Simulation summary

We ran HSE06+D3(BJ) on a near-interface V_N–F complex for h-BN on single-layer WSe₂ (1.9 Å into the h-BN from interface 1) (remark: one site in one model; includes a wider rearrangement of the stack; its depth differs with its charge; not checked against measurements) and found that its binding energy (positive if bound) relative to interstitial F 3.3 Å into the h-BN (Fermi level at mid-gap of monolayer WSe2) is 3.14 eV and its binding energy (positive if bound) relative to interstitial F 3.3 Å into the h-BN (Fermi level at the CBM of monolayer WSe2) is 3.06 eV.